WC run on (010)-oriented ScAsTe surface (No. 62), 9.7 Å film finished: E_vac − EF = 4.54 eV
PBEsol run on (001)-oriented AlNi₃ surface (No. 59), 8.6 Å film finished: E_vac − EF = 4.89 eV